Simulation summary

r2SCAN run on TiNb2Ru6Al3(001) surface (Immm), slab thickness = 19.4 Å finished: calculated E_gap = 0.0 eV
HSE06 run on Ca3Mg4Sc (P4/mmm), Na_Ca (next to 5 Ca, 8 Mg and 1 Sc), 1 of 12 replaced finished: density of states within about 0.4 eV of the Fermi energy = 0.676 states/eV per atom
r2SCAN run on Ti6Ni7Al16 (Fm-3m), Cd_Al (12-fold site), 1 of 16 replaced finished: density of states within about 0.4 eV of the Fermi energy = 0.400 states/eV per atom
r2SCAN run on K5AuI4(001) surface (I4/mmm), slab thickness = 17.3 Å finished: electron affinity χ = 2.1 eV